## Ca2NiZn7 (space group P-4m2), neutral Ca vacancy, 30-atom cell
DFT (r2SCAN) results
density of states within about 0.4 eV of the Fermi level: 0.448 states/eV per atom